{"compound": "SbAsSSe2", "space_group": "Cm", "method": "rMS-RPBEl", "hole conductivity effective mass (directional harmonic mean) [m0]": 0.453, "median optical transition energy [eV]": 2.568}
{"compound": "zinc perrhenate", "space_group": "P-3m1", "method": "r²SCAN+D3(BJ)", "remark": "doubtful", "hole conductivity effective mass (directional harmonic mean) [m0]": 2.406}
{"compound": "Mn2PbCl6", "space_group": "P-31m", "method": "r²SCAN", "remark": "doubtful", "hole conductivity effective mass (directional harmonic mean) [m0]": 1.599}
{"compound": "In2Al3P2As3", "space_group": "C2", "method": "PBEsol", "hole conductivity effective mass (directional harmonic mean) [m0]": 0.214, "G_Hill [GPa]": 36.22, "Hill Young's modulus E_H [GPa]": 92.80, "ν_VRH": 0.281, "H_V (empirical estimate) [GPa]": 5.469}
{"compound": "scandium oxychloride", "space_group": "Pmmn", "system": "free-standing 2D crystal, 3-layer", "method": "r²SCAN+D3(BJ)", "remark": "doubtful: two programs disagree under rVV10", "hole conductivity effective mass (directional harmonic mean) [m0]": 0.782}
{"compound": "SnGeSe3", "space_group": "P2_1/c", "method": "r²SCAN+rVV10", "hole conductivity effective mass (directional harmonic mean) [m0]": 0.836}
{"compound": "PbZn3SSe3", "space_group": "Pmm2", "method": "r²SCAN", "remark": "doubtful", "hole conductivity effective mass (directional harmonic mean) [m0]": 0.707}
{"compound": "Sr2BaSi3O9", "space_group": "R3m", "method": "PBEsol", "remark": "doubtful: two programs disagree under PBEsol", "hole conductivity effective mass (directional harmonic mean) [m0]": 1.508}
{"compound": "Bi2S2Se", "space_group": "R-3m", "method": "r²SCAN+D3(BJ)", "hole conductivity effective mass (directional harmonic mean) [m0]": 0.728}
{"compound": "MoWO6", "space_group": "P-1", "method": "vdW-DF-C09", "remark": "doubtful", "hole conductivity effective mass (directional harmonic mean) [m0]": 1.690}
{"compound": "ordered MgSi0.5Ge0.5PAs", "space_group": "C2", "method": "LDA", "hole conductivity effective mass (directional harmonic mean) [m0]": 0.248}
{"compound": "KLiAgVO4", "space_group": "I-4", "method": "PBEsol", "hole conductivity effective mass (directional harmonic mean) [m0]": 3.806, "excess enthalpy over a mechanical mixture of I-42m KAg2VO4 and I-42m KLi2VO4 [meV/atom]": -16.22}